Calculated properties

Ge3Si5 in Pmm2, +4.5% biaxial strain in the (001) plane | SevenNet-0 (machine-learned potential) | cell volume per atom: 23 Å3/atom
orthorhombic CoNi3Ge2Si2 in Pmm2, -1.2% axial strain in the [010] direction | GGA-PBEsol | cell volume per atom: 12 Å3/atom